DFT-HSE06 gives Al₁₅Ti₈IrO₄₀ (space group Pm) a computed energy gap of 2.9 eV.
DFT-r2SCAN gives a neutral Tl vacancy in TlAgMgCdSe4 (space group P2221) (Tl-rich) a ΔEf of 2.7 eV.